Calculated properties

the reaction SiCl3OCH3* → SiCl2OCH3* + Cl* on Si-terminated NbSi2(10-12) by rev-vdW-DF2 (remark: DFT didn't follow the whole path) => Si-Cl bond length in the transition state (breaking bond) 2.19 Å, magnitude of the imaginary vibrational wavenumber at the saddle point, slab kept rigid 37 cm-1, Q_ads^TS (Bader, net) -0.43 e, zero-point vibrational energy correction to the forward reaction barrier -0.02 eV
moly disilicide (MoSi2) in I4/mmm, Ge impurity, chemical-potential range limited by precipitation of the pure elements or by vacancies forming spontaneously, without other compounds as competing phases by RPBE on r2SCAN geometries (remark: the same calculation in r2SCAN missed its lab check; may not be converged with the cell's size; this route is in doubt) => equilibrium activation energy Q for diffusion via Si vacancies in the Mo-rich limit, measured from its lowest-energy site 1.92 eV, Q (V_Si mechanism, equilibrium, Si-rich, from the most stable site) 2.61 eV
Al–Cp bond cleavage in adsorbed Al(CH3CH(CH2)CH3)(Cp) that leaves both Al(CH3CH(CH2)CH3) and Cp bound to Al/Ir-terminated IrAl(110) by r2SCAN+rVV10//rev-vdW-DF2 (remark: this method puts whole depositions too far uphill) => surface reaction energy ΔE, each adsorbate in its own cell 0.23 eV
gas-phase dissociative ionization e⁻ + Mg(OH)(OMe) → Mg(OH)⁺ + OCH3 + 2 e⁻ by PBE0-D3(BJ)//ωB97X-D3(BJ) (remark: not checked against measurements) => thermodynamic energy threshold E_thr at 0 K 11.30 eV
the reaction SiHBr2* → SiHBr* + Br* on Si-terminated tetragonal WSi2(112) by harmonic transition-state theory on optB88-vdW//rev-vdW-DF2 (remark: the same calculation in rev-vdW-DF2 missed its lab check on barriers; the surface itself rearranges; no saddle, as the path falls straight to the products) => log10 of the reverse rate constant in s⁻¹ at 300 °C, per site at unit coverages 8.3
amorphous indium gallium zinc oxide with an atomic ratio of In:Ga:Zn = 4:2:3, O atom (bonded to 2 In and 1 Zn at 1.87 to 2.12 Å), melt-quench model no. 6, without defects by r2SCAN (remark: such values missed their lab check; a learned potential made the glass) => ¹⁷O NMR quadrupolar coupling parameter C_Q 4.67 MHz, η (EFG) 0.52
the gas-phase ion-pair formation e⁻ + RuCp(SiH3)(CO) → RuCp(CO)⁺ + SiH3⁻ + e⁻ by ωB97M-V//ωB97X-D3(BJ) (remark: not checked against measurements) => thermodynamic energy threshold E_thr at 0 K 8.41 eV
N on O's site in amorphous In-Ga oxide (In:Ga = 1:2), at an O site originally bonded to Ga at 1.85 Å, In at 2.12 Å, In at 2.19 Å, Ga at 2.21 Å by HSE06 (relaxed in HSE06) (remark: a learned potential made the glass; not checked against measurements, and a related check on crystals missed; the RPA puts such levels lower in energy; one site in one model) => (−/+) thermodynamic transition level below the conduction band edge 1.45 eV
the gas-phase dissociation Mg(NMe2)(OH) → Mg(NMe2) + OH by r2SCAN-D4//ωB97X-D3(BJ) (remark: not checked against measurements) => ΔE_diss(0 K) 4.45 eV
an As dangling bond (backed by one Al, one Ga and one In) with added H near the interface of Al2O3 on As-terminated In0.5Ga0.5As(001), 1.1 Å into the In0.5Ga0.5As from interface 1, the upper As-terminated (001) face of In0.5Ga0.5As against Al2O3 by HSE06 (remark: one site in one model; shallow levels aren't counted; a lower structure may be missing) => stable charge state q for E_F anywhere in the In0.5Ga0.5As band gap 0.00 e
B-Nb2O5 in C2/c, interstitial Na by DD-RSH-CAM (remark: a lower state may be missing; a further charge may be stable; this method missed its lab check) => most positive stable charge state 1 e, minimum stable charge q_min 0.00 e
Be interstitial in a-Ti42C17N41, inserted into the largest voids, then relaxed, average over sites by r2SCAN (remark: a learned potential made the glass) => local magnetic moment of Be at the transition state of the lowest-barrier jump 0.0 μB, closest-atom distance from Be at the transition state of the lowest-barrier diffusion hop 1.63 Å